First-principles data

At the rev-vdW-DF2 level, the reaction SiH3N(CH3)2* → SiH2N(CH3)2* + H* on Si-terminated CoSi2(111) precovered with 2.7 Me-amd per nm² (1.49 nm² cell, Me-amd: N,N'-dimethylacetamidinate) (remark: the layer has a lower arrangement that the search missed) shows a Si-H separation at the saddle point for the dissociating bond of 1.70 Å, a rigid-slab imaginary frequency at the first-order saddle point, given as a positive number of 159 cm^-1, a net QTAIM charge on the adsorbate in the transition state of -0.35 e and a ΔZPE‡ (forward) of -0.07 eV.

At the HSE06 level, tetragonal ZrO2:La,V (P42/nmc, 3.12% La and 3.12% V relative to all cations) (fully relaxed, single Zr30LaVO64 SQS) (remark: not checked against measurements) shows an average high-frequency dielectric constant ε_∞ of 4.74.

According to LAK on r²SCAN geometries, an O atom (bonded to 1 In and 2 Ga at 1.85 to 2.14 Å) in a-InGaO (In:Ga = 2:1) (defect-free, melt-quenched sample 3) (remark: such values missed their lab check; a learned potential made the glass) has a NQCC C_Q for ¹⁷O of -2.66 MHz.

At the RPBE level, an isolated Zr adatom at a close-packed step edge of Ag(100) (remark: the same calculation in r2SCAN+rVV10 missed its lab check on barriers; the adatom is metastable, as it's lower once it enters or rearranges the surface; functionals disagree on its spin) shows a migration barrier along the step bottom, by hopping of 0.328 eV, a hopping barrier for interlayer transport down the step, measured from the upper-edge site of 1.023 eV and an exchange barrier for interlayer transport down the step, measured from the upper-edge site of 0.097 eV.

According to r²SCAN+rVV10, the reaction O(surface) + 2 HCl(g) → 2 Cl(surface) + H2O(g) on GeO2(110) (rutile, initially clean) following 1:2 O-to-Cl exchange of 5.6 O/nm² (surface area of 1.07 nm² per cell) (remark: not checked against measurements; a rebuilt layer, which a real surface needn't reach; sensitive to the slab's thickness) has a mean energy change of the reaction on going from zero to this coverage of -0.56 eV and an average ΔE of reaction over the coverage range from 3.7 per nm² to the present coverage of -0.06 eV.

At the binary-encounter-Bethe (BEB) theory on G0W0 levels//ωB97X-D3(BJ) level, gaseous HNSi (name: iminosilylene) (remark: not checked against measurements) shows a total cross section for ionization by electron impact at 12 eV of 0.390 Å², a total cross section for ionization by electron impact at 15 eV of 1.44 Å², a total cross section for ionization by electron impact at 20 eV of 2.86 Å², a total cross section for ionization by electron impact at 30 eV of 4.62 Å², a total cross section for ionization by electron impact at 50 eV of 5.82 Å² and a total cross section for ionization by electron impact at 70 eV of 5.93 Å².

At the r2SCAN level, the H-Ga pair (H_i–Ga_Sn) in rutile SnO2 (charge 0, Cs symmetry, local vibrational mode: the 4th highest of 4, mostly of atoms other than the defect's H, in a phonon gap) shows a fractional contribution to the kinetic energy of the mode from one oxygen atom located 0.98 Å from the defect hydrogen of 0.53, a fraction of the mode's kinetic energy on a nearby O atom (larger contribution of 2 such atoms) of 0.09, a fraction of the mode's kinetic energy on a nearby O atom (smaller contribution of 2 such atoms) of 0.09 and a kinetic energy distribution (KED) fraction for one gallium atom in the vicinity of the defect of 0.03.

At the harmonic transition-state theory on rev-vdW-DF2 level, the dissociation of adsorbed SiBrI into adsorbed SiI and Br on Si/Ti-terminated C54 TiSi2(131) (a < b < c setting) (remark: this method missed its lab check on barriers; further bonds break past the saddle) shows a 300 °C reverse rate constant per site at unit coverages, log10(k/s⁻¹) of 7.2.

At the HSE06-D3(BJ)//r²SCAN+rVV10 level, the reaction O-H* + Zr(NEtMe)4 → O-Zr(NEtMe)3* + HNEtMe (first ligand exchange) on OH-terminated amorphous Ta2O5 (4.7 OH/nm²) (A = 1.27 nm² per surface cell) (remark: not checked against measurements; one patch of a glass that a learned potential made) shows an E(separated products) − E(separated reactants) of -1.95 eV, a best-site reaction energy including product desorption, from separated reactants to separated products (best of the sites found) of -2.49 eV, an E_rxn with the gaseous product still adsorbed, relative to the separated reactants of -2.94 eV and a desorption energy of the gaseous product of 0.99 eV.

According to PBEsol, layer-ordered La-doped monoclinic HfO2 (P21/c), dopants on 12.5% of the cation sites filling adjacent cation planes in turn normal to the polar phase's a axis, with compensating vacancies on 3.12% of the O sites (variable-cell relaxation to zero stress, Hf28La4O62 supercell) has a ⟨ε^S⟩, static relative permittivity of 20.6, a minimum principal static dielectric constant (clamped, constant strain) of 16.5, an intermediate principal static dielectric constant (strain-clamped) of 21.1 and a highest principal component of the static clamped-strain permittivity of 24.1.

According to HSE06-D3//r²SCAN+rVV10, Ti(OiPr)4 adsorbed on bare wurtzite ZnO(10-10) (non-dissociative adsorption, θ = 0.54 nm⁻²) (remark: not checked against measurements) has an E_ad (negative values indicate attraction to the surface) of -3.71 eV.

According to HSE06, O vacancy close to the Si(001)/HfSiO4 interface (amorphous HfSiO4 side, 2.7 Å from Si/HfSiO4 interface 1 at the upper Si(001) face, site with 2 Hf and 1 Si as bonded neighbors) (remark: one site in one model; a metastable level; includes a wider rearrangement of the stack; this method missed its lab check) has a defect level (+1/0) above E_V of silicon of 0.41 eV, an energy from the +1/0 defect level up to the conduction band minimum of silicon of 0.72 eV, a +1/0 CTL referenced to the VBM of amorphous HfSiO4 of 3.24 eV and an E_c − E(+1/0), amorphous HfSiO4 of 2.66 eV.